Q: What does r2SCAN give for Rb$_{4}$TlY$_{3}$O$_{8}$ (R$\bar{3}$m)?
A: The mean electron effective mass is 0.40 m_e.

Task: estimate the r2SCAN result for ThMo$_{6}$S$_{8}$ (R$\bar{3}$).
Answer: mean electron effective mass 1.30 m_e

Task: estimate the r2SCAN result for K2MgPd2O6 (C2/m).
Answer: mean electron effective mass 2.20 m_e

Q: What does r2SCAN+rVV10 give for CaSnSe$_{3}$ (R$\bar{3}$)?
A: The mean electron effective mass is 0.21 m_e.